With PBEsol, we obtain for tetragonal Al2 C1 Te1 [P-4m2, No. 115] a ΔEf of -0.02 eV per atom.
With SevenNet-0 (machine-learned potential), we obtain for NbCu3 [Pm-3m] a ΔEf of 0.15 eV per atom.
With PET-MAD-S 1.6 (machine-learned potential), we obtain for rhombohedral Au2 Ti3 W3 [R32, No. 155] a ΔEf of -0.10 eV per atom.
With SOGGA, we obtain for CaZn3V2O8 [R-3m] a ΔEf of -1.97 eV per atom.
Calculations on rhombohedral As4 Ga2 In3 Sb1 [R3m, No. 160] with PET-OMAD-S (machine-learned potential) yield a ΔEf of -0.17 eV per atom.
Calculations on rhombohedral C7 Pb1 Si6 [R3m, No. 160] with rVV10 (remark: doubtful: it includes the strain energy of another functional's geometry) yield a ΔEf of 0.13 eV per atom.
With r2SCAN+D3(BJ)-ATM, we obtain for rhombohedral Ga2 Mg3 O6 [R3m, No. 160] a ΔEf of -2.51 eV per atom.
With WC, we obtain for tetragonal Cd3 Se4 Zn1 [I-42m, No. 121] a ΔEf of -0.59 eV per atom.
With HSE06, we obtain for monoclinic Cu2 Lu2 S3 Se3 Sr2 [Cm, No. 8] a ΔEf of -1.80 eV per atom.
Calculations on tetragonal Sn3 Sr1 Zn1 [I4mm, No. 107] with PET-OMAD-S (machine-learned potential) yield a ΔEf of -0.34 eV per atom.
Calculations on In6GaN2As5 [R3m] with PBEsol yield a ΔEf of 0.09 eV per atom.
Calculations on cubic Nb3 Ru1 [Fm-3m, No. 225] with PBEsol yield a ΔEf of -0.21 eV per atom.